Within ωB97M-V//r2SCAN+rVV10 with a CCSD(T) cluster correction, the etch step (*Si)GeH(OH)2 + HF(g) → *SiH + GeHF(OH)2(g) (HF breaking the last Ge-Si back bond) on Si(111), with one H on each top Si atom (1.15 nm² cell) (remark: not checked against measurements) is found to have an energy of adsorption before the reaction step (negative if bound) of -0.45 eV, a ΔE (separated reactants → separated products) of -0.21 eV, an energy of the adsorbed products relative to the separated reactants, before desorption of -0.46 eV and an E_des of the gaseous product of 0.26 eV.
The reaction O-Hf(C5H5)(NMe2)2* + H2O → O-Hf(NMe2)2(OH)* + CpH (co-reactant's ligand exchange; following O-H* + HfCp(NMe2)3 → O-Hf(C5H5)(NMe2)2* + HNMe2; the grafted Hf is bonded to one O of the surface) on α-cristobalite SiO2(101) with 4.9 single silanols per nm² (1.63 nm² cell) was studied in HSE06-D3(BJ)//r2SCAN+rVV10 (remark: not checked against measurements), where its energy of adsorption before reaction, with negative values for bound states equals -0.76 eV, its energy of the separated products relative to the separated reactants equals 0.26 eV, its energy change from the separated reactants to the separated products, at the energetically preferred site found equals 0.19 eV, its E(adsorbed products) − E(separated reactants), before desorption equals -0.28 eV and its product desorption energy equals 0.54 eV.